Computed values

When the gas-phase reaction W(OMe)6 → WH(OMe)5 + HCHO is calculated with r²SCAN-D4//PBE0-D3(BJ) (remark: not checked against measurements), the ΔH_298K for the reaction is 201.4 kJ mol⁻¹.
When an O atom (bonded to 4 In; 3.82 Å from the defect) at interstitial H (charge -1; as a hydroxyl; nearest metals Zn at 2.4 Å, Ga at 2.5 Å, In at 2.5 Å, In at 2.8 Å and Ga at 3.2 Å) in low-density a-InGaZnO4 (ρ = 5.53 g/cm³) is calculated with r²SCAN (remark: such values missed their lab check; a learned potential made the glass; metals trap two of the electrons, and in HSE06 such forms are almost never as stable as charge +1; includes a lasting rearrangement of the glass), the ¹⁷O quadrupole coupling constant (C_Q) is -3.62 MHz and the EFG asymmetry parameter η is 0.14.
When an O atom (neighbours Ga at 1.95 Å (which has 5 O), In at 2.12 Å (6 O), In at 2.18 Å (6 O), In at 2.18 Å (6 O)) in amorphous multicomponent oxide with In, Ga and Zn cations in a mole ratio of 3:1:1 (defect-free, quenched sample 3, 1 eV broadening, energy scale calibrated to ZnO's measured peak) is calculated with r²SCAN with a full core hole (remark: not checked against measurements; a learned potential made the glass), the oxygen K-edge photoabsorption cross section at peak 1 of 2 is 1.26 Mb and the O K-edge XAS peak cross-section (peak 2 of 2) is 0.99 Mb.
When AlB2-type Ga2Ca (r2SCAN structure) is calculated with PBEsol (remark: the lattice has imaginary phonons at 295 K in one or more functionals), the ballistic conductance per unit area across the (0001) plane is 0.491 ×10¹⁵ S/m², the ballistic conductance per unit area across the (10-10) plane is 0.465 ×10¹⁵ S/m², the ballistic conductance per unit area across the (11-20) plane is 0.467 ×10¹⁵ S/m² and the ballistic conductance per unit area across the (10-11) plane is 0.480 ×10¹⁵ S/m².
We ran harmonic transition-state theory on rev-vdW-DF2 on the dissociation of adsorbed CH3N(CH2)NH2 into adsorbed CH3N(CH)NH2 and H on W(110) (remark: this method missed its lab check on barriers) and found that its log10(k_1/s⁻¹), forward step, T = 200 °C is 9.8, its log10(k_1/s⁻¹), forward step, T = 300 °C is 10.4, its log10(k_1/s⁻¹), forward step, T = 400 °C is 10.9 and its log10 k_b (s⁻¹ per site, unit coverages) at 300 °C is 3.1.
We ran ωB97M-V//ωB97X-D3(BJ) on vapor-phase TeO2(OH)2 splitting into neutral TeO2(OH) and OH fragments (remark: not checked against measurements) and found that its bond cleavage energy at 0 K is 2.67 eV.
Experiment gives PtSi (Pnma) a work function of 5.4 eV (approximate mid-value of reported values). We ran r²SCAN+rVV10//rev-vdW-DF2 on the (101) surface of PtSi (Pnma, No. 62) (outer planes as cut: Si/Si/Pt/Pt at depths of 0.0/0.7/0.8/0.9 Å, axes: 5.7 × 3.6 × 6.0 Å) (remark: not checked against measurements) and found that its work function is 5.16 eV.
We ran rev-vdW-DF2//r²SCAN+rVV10 on the reaction SiHCl* → SiCl* + H* (decomposition of an adsorbed fragment; the group's H moves to a surface Si atom that is bonded to its site) bridging neighbouring atoms of two dimers in one row (Si and Si) on clean Si(001)-(2×1) apart from the reaction site (2.36 nm² cell) (remark: not checked against measurements; a state with two lone dangling bonds may have a lower, spin-polarized form; its electronic state is in doubt) and found that its Δ_rE is -0.07 eV.
When a (0001)-cut slab of B4 (wurtzite, P63mc) AlN with 6 cationic layers and vacuum on both sides (2×2 cell, with 3 × (F⁻ added on the positive face and H⁺ added on the negative face) per 33 Å² cell) is calculated with HSE06 on r²SCAN+rVV10 geometries (remark: not checked against measurements; sensitive to the arrangement of H; the k-mesh can miss a band edge), the ionisation energy of the positively polarised face is 9.98 eV, the ionization energy (IE) at the face with negative polarization charge is 4.45 eV, the electron affinity of the positive polar surface is 6.32 eV, the electron affinity χ of the negatively poled surface is 0.80 eV and the calculated electronic band gap (counting any surface states) is 3.65 eV.
We ran r²SCAN+rVV10 on the reaction [C4H10O3P]* + Mo(CO)6 → [C4H10O3P]Mo(CO)5* + CO at a full inhibitor layer of butylphosphonic acid (bound by BuPO3H2 + OH* → PC4H10O3* + H2O; 3.4 per nm²) on amorphous SiO2 with 4.1 OH per nm² (1.45 nm² cell) (remark: not checked against measurements; one patch of a glass that a learned potential made; the separated products may be too high; the slab has a lower form) and found that its net reaction energy with reactants and products at infinite separation is 0.47 eV.
We ran r²SCAN on one N atom replacing one O atom in amorphous Ga-Zn oxide (Ga:Zn atomic ratio 5:1) (at an O site originally bonded to Ga at 1.84 Å, Ga at 1.92 Å, Ga at 1.96 Å) (remark: a learned potential made the glass; not checked against measurements, and a related check on crystals missed; the RPA puts such levels lower in energy; one site in one model) and found that its (+/-) level's depth below the conduction band minimum is 1.38 eV.
When a slab model of the monoclinic Hf0.5Zr0.5O2 (-111) surface (P21/c, free-standing, 6 cation layers) (Hf and Zr in alternate planes, bare) is calculated with r²SCAN+rVV10 (remark: not checked against measurements), the mean surface M–(μ_2-O) bond distance is 1.98 Å, the average Bader charge on surface O atoms bonded to 2 cations is -1.21 e, the mean surface M–(μ_3-O) bond distance is 2.14 Å, the average Bader charge on surface O atoms bonded to 3 cations is -1.33 e, the mean surface M–(μ_4-O) bond distance is 2.19 Å and the average Bader charge on surface O atoms bonded to 4 cations is -1.36 e.
When the [Cd(C2H6O7P2)(H2O)4] species in an aqueous medium (octahedral, singlet, ligand bound by 2 phosphoryl O, protonated at alcohol O and phosphoryl O ×2; ligand, in any protonation state: 1-hydroxyethane-1,1-diphosphonate) is calculated with B3LYP-D4/C-PCM with 12 explicit outer waters, the average Cd–O bond distance for coordinated phosphoryl groups is 2.313 Å, the mean Cd–O(aqua) distance is 2.347 Å, the H-bond count with outer waters (solute as donor) is 8 and the count of accepted hydrogen bonds from outer-sphere water is 8.
When the reaction O-[C5H13O2Si]* + Hf(NMe2)4 → O-Hf(NMe2)3* + [C5H13O2Si]NMe2 (Hf(NMe2)4 = tetrakis(dimethylamido)hafnium) at a full inhibitor layer of trimethoxy(propyl)silane (bound by Si(nPr)(OMe)3 + H* → SiC5H13O2* + CH4O; 2.0 per nm²) on amorphous WO3 with 4.1 OH per nm² (a model of tungsten's native oxide) (1.46 nm² cell, gas at 10 Pa) is calculated with transition-state theory on HSE06-D3(BJ)//r²SCAN+rVV10 (remark: not checked against measurements; from a constrained structure, not a true saddle; its electronic state is in doubt; one patch of a glass that a learned potential made; with estimated vibrations), the log10 of the net turnover frequency in s⁻¹ at 150 °C, neglecting competing reactions is -31.0, the log10 of the net turnover frequency in s⁻¹ at 250 °C, neglecting competing reactions is -26.1 and the log10 of the net turnover frequency in s⁻¹ at 350 °C, neglecting competing reactions is -22.8.
When B-site As in zinc-blende BN (charge +1, 1 unpaired electron, no free-carrier scattering, 1e20 defects/cm³, 300 K, relaxation-time approximation) is calculated with HSE06 (partly with r²SCAN force constants) + T-matrix and Boltzmann transport (remark: the same calculation in r2SCAN missed its lab check on dopants that give free carriers; the defect's scattering is probably a little low; leaves out scattering by the defect's spin or reorientation; from a small supercell, whose images affect the defect strongly), the frequency below which phonons contribute 50% of κ_L is 9.6 THz and the MFP at the 50% point of the phonon thermal conductivity accumulation function is 110 nm.
When the reactant complex of the gas-phase oxidative addition PtCl2(CO)2 + CH3OH → PtH(CH3O)Cl2(CO)2 (singlet) is calculated with PBE0-D3(BJ)//ωB97X-D3(BJ) (remark: not checked against measurements), the relative enthalpy at 298 K (vs. separated reactants) is -23.4 kJ mol⁻¹.
We ran TASK on r²SCAN geometries on SiGe (space group F-43m) doped with Sb to 1.5×10²¹ cm⁻³ (6.25% substitution of Si) (ordered alloy, periodic array of neutral dopants, at the undoped r2SCAN lattice, no spin-orbit coupling) (remark: not checked against measurements) and found that its ratio of doped to pristine band group velocity at the Fermi level, with supercell folding corrected for is 1, its spectral weight of the band crossing E_F after unfolding is 91 %, its Sb contribution to the band at the Fermi level is 9.1 % and its projected weight of the undoped band on the atom to be replaced, at the Fermi surface is 3.0 %.
We ran PBE0-D3(BJ)//ωB97X-D3(BJ) on the gas-phase dissociative ionization e⁻ + ZnCl(NEt2) → ZnCl⁺ + NEt2 + 2 e⁻ (remark: not checked against measurements) and found that its thermodynamic threshold energy at 0 K is 11.79 eV.
When the reaction SiH3* + H* → SiH2* + H2(g) (elimination from an adsorbed fragment; the group's H leaves with the other site's H, and its Si atom bonds to that site) at two neighbouring top atoms (Si-SiH3 and Si-H) on otherwise hydrogen-covered (0001) face of 4H-SiC (0.98 nm² cell) is calculated with rev-vdW-DF2//r²SCAN+rVV10 (remark: not checked against measurements), the activation energy is 2.91 eV and the backward activation energy from the adsorbed product complex is 1.61 eV.
We ran r²SCAN ΔSCF on r²SCAN+rVV10 geometries on an O atom (bonded to H and C, and to Ti of the surface; donating an H bond to N) of intact adsorbed BuOH on clean TiN(100) (coverage 0.86 per nm²) (remark: not checked against measurements) and found that its initial-state part of the O 1s shift (relative to O bonded to H and C in gaseous BuOH, after adding the adsorbate-free surface's work function) is 1.22 eV.
When the substitution of H2PO4⁻ for H2O in aqueous [Co(H2O)6]³⁺ to form [Co(H2PO4)(H2O)5]²⁺ (ligand, in any protonation state: phosphate) is calculated with r²SCAN-D4/SMD//B3LYP-D4 with no outer waters (remark: the same calculation in ωB97M-V/SMD missed its lab check; the method's mean absolute error on like measurements is 8.8 log units), the log stability constant (log₁₀ K) at 25 °C is 13.4.
When a free-standing 3.01 nm thick (111) film of RuAl (Pm-3m) (35 atomic layers, both faces Al-terminated, 300 K, current along [10-1]) is calculated with RPBE on rescaled r²SCAN geometries (remark: not checked against measurements), the width-normalized ballistic conductance is 34.0 G₀/nm, the specific ballistic conductance G_b/A is 0.863 ×10¹⁵ S/m², the Sharvin conductance per unit area relative to the bulk value is 0.650 and the electrical conductivity normalized to the bulk value for the same constant relaxation time is 0.418.
When the Si(NH2)F2-N(SiH3)2 + H2O reaction in aqueous solution (Si–N cleavage, silicon nitride cluster model) (3 further explicit waters, in pure water, associative path) is calculated with ωB97M-V/C-PCM//B3LYP-D4 (remark: this method missed its lab check), the ΔG of the reactant complex vs. separated reactants (25 °C) is 26.1 kJ mol⁻¹, the activation free energy from the separated reactants to the first transition state (Si–O bond formation) at 25 °C is 33.9 kJ mol⁻¹, the G(first intermediate, adduct) − G(separated reactants) at 25 °C is 29.0 kJ mol⁻¹, the TS2 free energy vs. free reactants (3 H transfers, 25 °C) is 37.6 kJ mol⁻¹, the Gibbs free energy change from the separated reactants to the second intermediate, an adduct, at 25 °C is -14.6 kJ mol⁻¹ and the Gibbs free energy of TS3 (Si-O bond formation) relative to the separated reactants at 25 °C is 0.9 kJ mol⁻¹.
We ran HSE06 on interstitial H in amorphous In-Ga-Zn oxide (In:Ga:Zn = 3:1:2) (168-atom sample no. 1) (remark: a learned potential made the glass; the activation energy is too high, to judge by measurements) and found that its long-range migration enthalpy E_m from the ground-state site, q = +1 is 1.09 eV.